Simulation summary

[DFT (r2SCAN)] In6PSb5(110) (C2/m), slab thickness = 7.9 Å: ionization energy = 4.54 eV
[DFT (r2SCAN)] V2Pt3Zn(110) (P4/mmm), slab thickness = 5.8 Å: WF = 4.85 eV
[PET-OMat-S (machine-learned potential)] TiV2Cr (P4/mmm) (remark: doubtful: the cell is unstable against strain in DFT): compression modulus = 156 GPa
[WC] Co, (0001) film, about 10 Å thick, with Rh for the outermost Co: total magnetic moment per atom = 1.16 μB per atom
[DFT (PBEsol)] Ca4H3F5 (P-43m): compression modulus = 70 GPa
[DFT (r2SCAN)] Co2PtNi(100) (I4/mmm), slab thickness = 3.6 Å: total magnetic moment per atom = 1.34 μB per atom
[DFT (r2SCAN)] Zr5C2N3(110) (I4/mmm), slab thickness = 9.2 Å: WF = 2.55 eV
[PBEsol+DMFT] ScMnPd6 (P4/mmm), Ti-for-Mn substitution, 1/4 substitution: largest local d moment surviving at long times in the paramagnet = 4.117 μ_B, instantaneous d-shell moment (maximum over sites) = 4.193 μ_B
[PET-MAD-S 1.6 (machine-learned potential)] Nb5S4 (I4/m): volume per atom = 17.4 A^3/atom
[DFT (PBEsol)] MnFe2CoNi2 (P4/mmm) (remark: doubtful): total magnetic moment per atom = 1.23 μB per atom
[r²SCAN+D3(BJ)-ATM+SOC] Cd2Zn3Te5 (R3m), neutral vacancy on the Cd sublattice (site 1 of 2), pure-element reservoirs, 40-atom supercell (remark: doubtful: it includes the strain energy of another functional's geometry): energy of formation = 2.33 eV
[DFT (r2SCAN)] Ti6Pt7Al16 (Fm-3m), Au-for-Pt substitution (site 1 of 2), 1/7 substitution: lattice parameter a = 12.19 Å, average bond length at the dopant site (8 nearest neighbors) = 2.575 Å, change in average atomic volume = 0.782 %
[hybrid DFT (HSE06)] L10 AuCu (P4/mmm), Li substituting for Cu, 1 in 16: substitutional energy = -0.91 eV
[hybrid DFT (HSE06)] YNiO3(100) (Pnma), slab thickness = 11.0 Å: maximum atom-resolved spin moment = 1.038 μ_B
[hybrid DFT (HSE06)] BaSrMgS2I2 (I4mm): calculated energy band gap = 3.22 eV
[hybrid DFT (HSE06)] rock-salt YN (Fm-3m): calculated max. energy gap near EF = 1.114 eV, calculated HOMO-LUMO gap = 1.114 eV [lab value: band gap 1.5 eV]
[hybrid DFT (HSE06)] Ni2In3 (P-3m1): calculated energy band gap = 0.00 eV
[DFT (PBEsol)] Pd3Te2(110) (Cmcm), slab thickness = 3.7 Å (remark: doubtful): average DOS within approximately ±0.2 eV of the Fermi level = 0.585 states/eV per atom
[hybrid DFT (HSE06)] K4In4AsP3 (P1): heat of formation = -0.46 eV atom⁻¹
[DD-PBE0] K2AcLaS4 (P2/m), Ba-for-La substitution, 1/4 substitution (remark: doubtful): total spin magnetic moment of the cell = 1 μ_B
[MACE-MPA-0 (machine-learned potential)] FeNi6 (R-3) (remark: without LO-TO splitting): highest-frequency Γ mode without LO–TO splitting = 248 cm-1
[DFT (r2SCAN)] Rh2ZnB (P21/m), neutral vacancy on the Zn sublattice, 32-atom simulation cell: average outward displacement of the defect's nearest neighbors = -0.019 Å, largest atomic shift in the host crystal = 0.056 Å
[DFT (PBEsol)] RuCo2Ni2Al5(010) (Amm2), slab thickness = 6.0 Å: average distance from each atom to its closest neighbor = 2.445 Å, film thickness t from the outermost nuclear positions = 4.247 Å, shortest interatomic contact = 2.382 Å
[DFT (r2SCAN)] CuInTe2 (I-42d), Ta substituting for In, 1 in 8: lattice parameter a = 6.228 Å, c-axis length = 12.44 Å, average bond length at the dopant site (4 nearest neighbors) = 2.726 Å, change in average atomic volume = -0.553 %
[TM] Ti4C3S (P63/mmc), N-for-C substitution (site 2 of 2), doped with 5.56% nitrogen: average DOS within approximately ±0.4 eV of the Fermi level = 0.311 states/eV per atom
[DFT (r2SCAN)] RhZn2Ga (P4/mmm), neutral vacancy on the Ga sublattice, pure-element reservoirs, 32-atom supercell (remark: doubtful): energy of formation = 0.75 eV
[DFT (r2SCAN)] BeGeSb2 (I-42d), (110) surface, 4.1 Å film: average distance from each atom to its closest neighbor = 2.456 Å, film thickness t from the outermost nuclear positions = 2.643 Å, shortest interatomic contact = 2.395 Å
[PBEsol+DMFT] Cu2MnGeS4 (Fmm2): largest local d moment surviving at long times in the paramagnet = 4.383 μ_B, instantaneous d-shell moment (maximum over sites) = 4.438 μ_B
[DFT (r2SCAN)] HfGeO4 (C2/c): lattice parameter a = 6.855 Å, b lattice parameter = 10.48 Å, c-axis length = 4.847 Å
[r²SCAN+SOC] RuOsTe4(110) (P2/m), slab thickness = 6.4 Å (remark: doubtful: it includes the strain energy of another functional's geometry): surface energy per unit area = 0.81 J/m^2
[DFT (PBEsol)] CaMgGe(001) (P4/nmm), slab thickness = 14.6 Å: electron affinity χ = 2.09 eV
[DFT (PBEsol)] TiNb2Si2 (P4/mbm) (remark: without LO-TO splitting): highest-frequency Γ mode without LO–TO splitting = 486 cm-1